| crystal | space group | case | functional | remark | result |
|---|---|---|---|---|---|
| Al1 As4 In3 | No. 215 | As 3d5/2 core level | HSE06 | - | electron binding energy with the valence band edge E_v taken as zero 39.67 eV |
| Mg1 N1 Y3 | No. 221 | - | r2SCAN | - | intrinsic resistivity at 300 K 140 micro-ohm cm |
| Mn2 Na4 O5 | No. 70 | - | HSE06 | - | high-frequency relative permittivity 3.53; refractive index n 1.88; linear birefringence 0.317; R (below E_g) 0.093; electronic polarizability α_e 14.3 Å³ per formula unit |
| Ge1 O8 Sr6 | No. 225 | - | r2SCAN | - | average Sr vibrational frequency ω_av 146 cm^-1; average Ge vibrational frequency ω_av 224 cm^-1; average O vibrational frequency ω_av 347 cm^-1 |
| 3R-calcium disilicide | - | - | r2SCAN + SOC | The undoped crystal's own electrons and holes change the coefficient by 10 μV/K or more up to 10²⁰ per cm³ at 300 K, up to 10²¹ at 600 K and up to 10²¹ at 900 K, and the second set's often at heavier doping and lower temperature too. Those values, of which some even have their sign reversed, hang on the overlap, and on giving electrons and holes the same relaxation time. r2SCAN can close a real gap | intrinsic S at room temperature -35 μV K⁻¹; intrinsic S at 600 K -53 μV K⁻¹; intrinsic S at 900 K -61 μV K⁻¹ |
| scandium vanadate | No. 63 | electrons | HSE06 + SOC | - | Seebeck coefficient (1e+18 cm⁻³ doping, 600 K) -621 μV K⁻¹; Seebeck coefficient (1e+19 cm⁻³ doping, 600 K) -424 μV K⁻¹; Seebeck coefficient (1e+20 cm⁻³ doping, 600 K) -235 μV K⁻¹; Seebeck coefficient (1e+21 cm⁻³ doping, 600 K) -100 μV K⁻¹ |
| K1 Li1 Mn1 O2 | No. 12 | - | r2SCAN+U | - | single-axis rms displacement u_rms (K, 298 K) 0.130 Å; single-axis rms displacement u_rms (Li, 298 K) 0.108 Å; single-axis rms displacement u_rms (Mn, 298 K) 0.093 Å; single-axis rms displacement u_rms (O, 298 K) 0.104 Å |
| S8 Zr5 | No. 166 | - | r2SCAN | has imaginary modes; without LO-TO splitting | top zone-centre optical mode 377 cm^-1 |
| Ga3O3(PO4) | R3m | - | r2SCAN | - | maximum Pockels coefficient r_max 1.04 pm/V; largest EO figure of merit n³r 5.97 pm/V; maximum electro-optic figure of merit n³r/ε (ε along the field) 0.69 pm/V |
| Cu1 K1 S1 | No. 62 | - | r2SCAN+rVV10 | - | maximum phonon frequency 432 cm^-1; highest Γ-point LO phonon wavenumber 432 cm^-1; DOS-weighted average phonon frequency ω_av 163 cm^-1; Debye temperature Θ_D based on the mean phonon frequency ⟨ω⟩ 313 K; widest gap in the phonon density of states 67 cm^-1; vibrational energy at 0 K 30.4 meV per atom |
| Cu2InGaSe4 | I-42m | - | HSE06 + SOC | - | intrinsic electron or hole concentration at 600 K 6.4e+15 cm⁻³; intrinsic electron or hole concentration at 900 K 1.8e+17 cm⁻³ |
| α-arsenic | - | - | r2SCAN+rVV10 | - | single-axis rms displacement u_rms (As, 0 K) 0.044 Å |
| rubidium tetraphenylborate | No. 121 | - | r2SCAN+rVV10 and r2SCAN | - | Froehlich coupling parameter of the electron polaron 0.946; stabilisation energy of the electron polaron 28 meV; polaronic electron mass 2.4 m_e; average ħω_LO 30 meV |
| RhP3 | Im-3 | - | r2SCAN | may be too low, without LO-TO splitting | maximum phonon frequency 483 cm^-1 |
| BaSb2Xe5F22 | Fmmm | - | r2SCAN | - | pressure coefficient dω/dp of the highest optical phonon 3.2 cm-1/GPa; mode Grüneisen parameter of the highest-frequency phonon 0.09; minimum phonon Gruneisen parameter with a low-frequency cutoff of 50 cm-1 -0.03; incompressibility 17 GPa |
| In1 Ir2 Zr1 | No. 139 | - | PBEsol + SOC | - | a-axis plasma energy 2.4 eV; c-axis plasma frequency 8.1 eV |
| As1 Pd5 Tl1 | No. 123 | - | PBEsol + SOC | - | resistivity temperature coefficient α at room temperature 0.35 % per K; specific electrical resistance at 77 K 2.5 micro-ohm cm; ρ_wire (8 nm, 300 K, best of three axes) 38 micro-ohm cm; current-weighted electron mean free path at room temperature 28 nm; transport relaxation time τ_tr (Drude model, 300 K) 37 fs; Wiedemann–Franz estimate of κ_e at room temperature 54 W/m·K |
| Cd2 Te3 Zn1 | No. 9 | electrons | r2SCAN + SOC | - | Seebeck coefficient (1e+18 cm⁻³ doping, 300 K) -201 μV K⁻¹; Seebeck coefficient (1e+19 cm⁻³ doping, 300 K) -66 μV K⁻¹ |
| Bi1 Ca3 O6 | No. 148 | - | r2SCAN | without LO-TO splitting | top zone-centre optical mode 595 cm^-1 |
| Ba1 Mn2 O14 Si4 Sr2 | No. 5 | absolute temperature 600 K | r2SCAN+U | - | phonon frequency at 50% of cumulative κ_lat (grain size 100 nm) 63 cm^-1; phonon frequency at 90% of cumulative κ_lat (grain size 100 nm) 338 cm^-1 |
| WGe2 | I4/mmm | electrons | r2SCAN + SOC | The undoped crystal's own electrons and holes change the coefficient by 10 μV/K or more up to 10²¹ per cm³ at 300 K, up to 10²¹ at 600 K and up to 10²¹ at 900 K, and the second set's often at heavier doping and lower temperature too. Those values hang on the overlap, and on giving electrons and holes the same relaxation time. HSE06 gives these bands no gap | Seebeck coefficient (1e+18 cm⁻³ doping, 900 K) -18 μV K⁻¹; Seebeck coefficient (1e+19 cm⁻³ doping, 900 K) -18 μV K⁻¹; Seebeck coefficient (1e+20 cm⁻³ doping, 900 K) -20 μV K⁻¹; Seebeck coefficient (1e+21 cm⁻³ doping, 900 K) -35 μV K⁻¹ |
| Ba3 S8 Ta2 | No. 10 | - | HSE06 + SOC | - | Seebeck coefficient along the most conductive principal axis at 900 K without doping -213 μV K⁻¹; undoped Seebeck coefficient along the second-best conducting direction at 900 K -601 μV K⁻¹; thermoelectric power of the undoped crystal along its least conducting principal axis at 900 K -275 μV K⁻¹ |
| rubidium hexachloroplumbate | No. 225 | - | r2SCAN+rVV10 and r2SCAN | - | Froehlich coupling parameter of the electron polaron 3.03; stabilisation energy of the electron polaron 53 meV; polaronic electron mass 0.74 m_e; valence-band Fröhlich constant 6.92; average ħω_LO 17 meV |
| Cd2 Ge1 P4 Si1 | No. 82 | - | r2SCAN + SOC | - | intrinsic a-axis conductivity normalised by the relaxation time τ at 900 K 0.00040 ×10¹⁸ per Ω m s; undoped electrical conductivity over relaxation time along the c axis at 900 K 0.00044 ×10¹⁸ per Ω m s |